First-principles data

MACE-MPA-0 (machine-learned potential) run on zincite (zinc monoxide), neutral O monovacancy (V_O), 36-atom supercell, O-rich conditions finished: formation energy E_f = 4.3 eV